DFT results

According to LAK ΔSCF on r²SCAN geometries, a Ga atom (neighbours O at 1.83, 1.84 and 1.85 Å; H at 1.61 Å; nearest metal Ga at 2.91 Å; 1.61 Å from the defect) at an O vacancy holding one H (charge +1; as H on metal; the missing O was bonded to 3 Ga; nearest metals Ga at 1.7 Å, Ga at 1.9 Å, Ga at 2.1 Å, Ga at 3.3 Å and Ga at 3.4 Å) in non-crystalline Ga2O3 (remark: not checked against measurements; a learned potential made the glass; without the cell's charged background, about 0.2 eV higher per unit of positive charge) has a Ga 2p BE shift vs. mean Ga BE of the defect-free film of 0.07 eV.

According to r²SCAN ΔSCF, a Ga atom (neighbours O at 1.85, 1.88, 1.95, 1.96 and 2.01 Å; nearest metal Zn at 2.80 Å) in non-crystalline In–Ga–Zn oxide with [In]:[Ga]:[Zn] = 1:1:2 (defect-free, quenched sample 1) (remark: not checked against measurements; a learned potential made the glass) has a Ga 2p BE shift vs. mean Ga BE of the defect-free film of -0.20 eV.

At the r²SCAN ΔSCF level, a Ga atom (neighbours O at 1.86, 1.87, 1.90, 2.00 and 2.12 Å; nearest metal In at 3.05 Å) in non-crystalline In–Ga–Zn oxide with [In]:[Ga]:[Zn] = 10:1:1 (defect-free, quenched sample 1) (remark: not checked against measurements; a learned potential made the glass) shows a Ga 2p BE shift vs. mean Ga BE of the defect-free film of -0.02 eV.

According to HSE06 ΔSCF, a Ga atom (bonded to 5 O at 1.86 to 2.02 Å; 0.9 Å into the amorphous InGaZnO4 from the interface) in a stack of amorphous Al2O3 on amorphous InGaZnO4 (remark: atoms' shifts narrowly missed their lab check; one small model of the interface) has a Ga 2p binding energy shift relative to the average inside the amorphous InGaZnO4 of -0.21 eV.